compound; symmetry; system; method; remark; result
Ca3Ga2O6; I4/mmm; -; PBEsol; -; "lowest optical phonon at the zone centre (negative if imaginary) 64.71 cm⁻¹; mean electronic relative permittivity 4.085; long-wavelength refractive index (mean over directions) 2.021; birefringence (extraordinary less ordinary index) -0.059"
Sc3ZrIr2Rh2; P4mm; -; PET-OMAD-S (machine-learned potential); -; lowest optical phonon at the zone centre (negative if imaginary) 63.87 cm⁻¹
WMoPt2; P4/mmm; -; PBEsol; -; lowest optical phonon at the zone centre (negative if imaginary) 94.19 cm⁻¹
Au4Ga3P3; P3m1; -; PBEsol; -; lowest optical phonon at the zone centre (negative if imaginary) -30.46 cm⁻¹
Ti2V3Fe; R-3m; -; HSE06; -; lowest optical phonon at the zone centre (negative if imaginary) 157.0 cm⁻¹
Au2InO4; I41/a; -; MACE-MPA-0 (machine-learned potential); -; lowest optical phonon at the zone centre (negative if imaginary) 55.80 cm⁻¹
Nb2Ru5Al; Pmmm; -; PET-OMat-S (machine-learned potential); -; lowest optical phonon at the zone centre (negative if imaginary) 114.2 cm⁻¹
TiAu2Al; P4/mmm; -; PBEsol; -; lowest optical phonon at the zone centre (negative if imaginary) 61.97 cm⁻¹
NaAg3HfS4; P-43m; -; MACE-MPA-0 (machine-learned potential); -; lowest optical phonon at the zone centre (negative if imaginary) 36.81 cm⁻¹
C6H13ClN2; Cmc21; at 2 GPa; MACE-MPA-0+D3(BJ) (machine-learned potential); doubtful: it relaxed to a cell whose proportions differ from the given one's by over 8%; lowest optical phonon at the zone centre (negative if imaginary) -134.3 cm⁻¹
YLu2Ag3; P4/mmm; -; SevenNet-l3i5 (machine-learned potential); -; lowest optical phonon at the zone centre (negative if imaginary) 50.19 cm⁻¹
rock-salt TaC; Fm-3m; +1.6% biaxial strain in the (001) plane, other dimensions held; PBEsol; -; lowest optical phonon at the zone centre (negative if imaginary) 508.7 cm⁻¹